Computed values

With r2SCAN meta-GGA, we obtain for Bi_Si (next to 2 Co and 2 Ni) in NiCo3Si8 (space group P4/mmm, No. 123) (1/32 substitution) a substitution energy of 3.47 eV.
With rVV10, we obtain for Sb_Se (3-fold site) in Se2Cl (space group C2/m, No. 12) (1/24 substitution) a substitution energy of -0.63 eV.
With DFT-LDA, we obtain for Sn_Ga (site 4 of 4) in Al2Ga4BP7 (space group R3m, No. 160) (1/16 substitution) (remark: doubtful: it includes the strain energy of another functional's geometry) a substitution energy of 1.53 eV.
Calculations on Cr_Mo (site 2 of 3) in Mo7Nb9 (space group Pm-3m, No. 221) (1/14 substitution) with r2SCAN meta-GGA yield a substitution energy of 0.83 eV.
With r2SCAN meta-GGA, we obtain for Al_V in kagome-staircase V2Ni3O8 (1/4 substitution) a substitution energy of 2.14 eV.
With HSE06 hybrid DFT, we obtain for Ta_Zr in BiZrSc (space group I4/mmm, No. 139) (1/10 substitution) a substitution energy of 0.76 eV.
Calculations on Ge substituting for Pt in fluorite-type PtAl2 (space group Fm-3m) (1 in 16) with MACE-MPA-0 (machine-learned potential) yield a substitution energy of 2.17 eV.
With TM, we obtain for Se substituting for N (site 1 of 4) in Hf3N2O3 (space group Cm) (1 in 8) (remark: doubtful: it includes the strain energy of another functional's geometry) a substitution energy of 3.26 eV.
With r2SCAN meta-GGA, we obtain for Si_Sn in SnIn2Ba5 (space group Fmmm, No. 69) (1/4 substitution) a substitution energy of 1.18 eV.
With r²SCAN+SOC, we obtain for Tl substituting for In in delafossite AgInO2 (space group R-3m) (1 in 7) a substitution energy of 2.89 eV.
With DFT (PBEsol), we obtain for As_Se (next to 4 Zn) in Zn3CdSe2Te2 (space group Pmm2, No. 25) (1/8 substitution) a substitution energy of 1.75 eV.
Calculations on P substituting for Se (site 1 of 2) in Pd3Se4 (space group R-3m) (1 in 16) with MACE-MPA-0 (machine-learned potential) (remark: doubtful: it includes the strain energy of another functional's geometry) yield a substitution energy of 0.48 eV.